Calculated properties

crystal; symmetry; case; method; remark; result; experiment
Cs2Rb2SeS3; #25; -; r2SCAN meta-GGA; -; "density 3.04 g/cm³; energy above competing phases 19 meV/atom; cohesive energy 2.88 eV/atom"; -
CrNiPt; #44; -; r2SCAN meta-GGA; -; bulk modulus 195 GPa; -
NaBO2; #167; -; r²SCAN+rVV10; -; "shear modulus 24 GPa; Young's modulus 64 GPa"; -
BaMg2Br6; #162; -; r²SCAN+rVV10; -; volume 32 Å³/atom; -
Rb2ZnSiS4; #5; -; HSE06 hybrid DFT; -; "calculated least direct gap 4.30 eV; density 2.82 g/cm³; energy above competing phases 9 meV/atom"; -
Cu6InO8Cl; #225; -; r2SCAN meta-GGA; -; "largest atomic moment 0.46 μB; magnetisation 0.25 T; size of the spin polarisation at Fermi level 86 %; lead of parallel spins over the best other order 4 meV per magnetic atom"; -
Fe5RhN4; #115; -; r²SCAN with spin-orbit coupling, self-consistent; -; "self-consistent anisotropy constant K in r2SCAN -1.43 MJ/m³; self-consistent anisotropy energy per magnetic atom in r2SCAN -0.168 meV"; -
TaNbN3; Pnma; -; r2SCAN meta-GGA; -; magnetic moment 0.0 μB/atom; -
Ba3SrCo4O12; #25; -; r²SCAN+U; -; volume 13 Å³/atom; -
KBiO2; C2/c; -; r²SCAN+rVV10; -; "density 6.31 g/cm³; cohesive energy 3.84 eV/atom"; -
ErH3; Fm-3m; -; r2SCAN meta-GGA; 4f moments left out; magnetic moment 0.0 μB/atom; -
PbO-type FeSe; -; spin polarization neglected; r2SCAN meta-GGA; -; "density 5.87 g/cm³; cohesive energy 3.63 eV/atom; states at Fermi level 0.64 per eV per atom"; FeSe (P4/nmm): density = 6.7 g/cm³ (300 K), cohesive energy = 707 kJ/mol (heats of formation)